DFT results

According to hybrid DFT (HSE06), Zn_Mo in 2H-MoTe₂ (P6₃/mmc) (remark: this charge state isn't settled) has a nearest-neighbour Zn–Te distance, charge state +1 of 2.68 Å, an off-centre displacement of the Zn atom at charge +1 of 1.01 Å, a nearest-neighbour Zn–Te distance, charge state 0 of 2.66 Å, an off-centre displacement of the Zn atom at charge 0 of 1.03 Å, a nearest-neighbour Zn–Te distance, charge state -1 of 2.66 Å and an off-centre displacement of the Zn atom at charge -1 of 1.14 Å.